Simulation summary

NiO₄W (P2/c); Boltzmann equation in the hybrid HSE06; share of the lattice thermal conductivity that is tunnelling between modes at 300 K by the Boltzmann equation in HSE06: 3.89 %; mean width of the phonons, as a share of their frequency, in HSE06 at 300 K: 1.8 %